Computed values

Sr2Zn4AlGe3 (P-4m2), neutral V_Ge (4-fold site), 30-atom supercell; r2SCAN; average outward movement of the atoms coordinating the defect site -0.031 Å; largest displacement of a host atom 0.084 Å
Sr14CaMg (P4/mmm), neutral Ca_Sr (site 3 of 5), 32-atom supercell; r2SCAN; average outward movement of the atoms coordinating the defect site -0.042 Å; largest displacement of a host atom 0.056 Å
Ru2Rh3CoAl6 (I4/mmm), neutral Ru_Al (next to 2 Co, 4 Rh and 2 Ru), 24-atom supercell; r2SCAN; average outward movement of the atoms coordinating the defect site 0.021 Å; largest displacement of a host atom 0.071 Å
Pb2CdSeTe2 (P-3m1), neutral Cd_Pb, 24-atom supercell; HSE06; average outward movement of the atoms coordinating the defect site -0.130 Å; largest displacement of a host atom 0.206 Å
V2Rh9Al (P4/mmm), neutral Vac_V, 48-atom supercell; r2SCAN; average outward movement of the atoms coordinating the defect site 0.005 Å; largest displacement of a host atom 0.057 Å
ScIn4AlN6 (C2), neutral Sc_In (site 4 of 4), 36-atom supercell; HSE06; average outward movement of the atoms coordinating the defect site -0.053 Å; largest displacement of a host atom 0.058 Å
Al3N2P (Cm), neutral V_P (site 1 of 2), 36-atom supercell; r2SCAN; average outward movement of the atoms coordinating the defect site -0.224 Å; largest displacement of a host atom 0.308 Å
PdNi3In6 (P3m1), neutral V_In (site 4 of 6), 30-atom supercell; r2SCAN; average outward movement of the atoms coordinating the defect site -0.094 Å; largest displacement of a host atom 0.314 Å
Ag3Cu2 (R-3m), neutral V_Ag (next to 9 Ag and 3 Cu), 35-atom supercell; r2SCAN; average outward movement of the atoms coordinating the defect site -0.048 Å; largest displacement of a host atom 0.081 Å
Ga2AlB3As6 (Cm), neutral V_B (site 3 of 3), 48-atom supercell; r2SCAN; average outward movement of the atoms coordinating the defect site 0.020 Å; largest displacement of a host atom 0.180 Å
Ga6Al2As3Sb5 (Pm), neutral Sb_Al (next to 3 As and 1 Sb), 32-atom supercell; PBEsol; average outward movement of the atoms coordinating the defect site 0.242 Å; largest displacement of a host atom 0.327 Å
FrRb2Ag3As2 (R-3m), neutral V_Rb, 32-atom supercell; r2SCAN; average outward movement of the atoms coordinating the defect site -0.068 Å; largest displacement of a host atom 0.405 Å